Zr2Ni3PtSi4 [P-4m2, #115] by DFT-r2SCAN -> enthalpy of formation -0.87 eV atom⁻¹
Rb3NaBr4 [Cmmm] by r²SCAN+rVV10 -> enthalpy of formation -1.90 eV atom⁻¹
MgIn8Ga2 [Cmmm, #65] by DFT-r2SCAN -> enthalpy of formation 0.03 eV atom⁻¹
ZrTi2Zn9 [R-3m, #166] by DFT-r2SCAN -> enthalpy of formation -0.24 eV atom⁻¹
Cu2InSn [Pmm2, #25] by DFT-r2SCAN -> enthalpy of formation 0.03 eV atom⁻¹
Cs2ScI5 [I4mm, #107] by r²SCAN+rVV10 -> enthalpy of formation -1.59 eV atom⁻¹
Ca2PtZn [P21/m, #11] by DFT-r2SCAN -> enthalpy of formation -0.71 eV atom⁻¹
Na2Sr6Rh [Fm-3m] by DFT-r2SCAN -> enthalpy of formation -0.11 eV atom⁻¹